## scheelite-type calcium wolframate, Fe replacing W (Fe(W)), 25% Fe doping
mBEEF results
cell spin magnetic moment: 2 μ_B
max. atomic spin moment m_s: 1.271 μ_B

## CuKH2 (space group I-42d, #122)
DFT-HSE06 results
B_0: 34 GPa

## AlCo3 (space group I4/mmm, #139)
EAM (force field) results
B_0: 177 GPa

## (010)-oriented Al2NP surface (space group Cm, #8), thickness t = 8.7 Å
MACE-MPA-0+D3(BJ) (machine-learned potential) results
surface energy per unit area: 1.37 J/m2